First-principles data

K4La6OsI14 (space group P4/mnc)
functional: r2SCAN+rVV10
mean atomic volume: 43.2 A^3/atom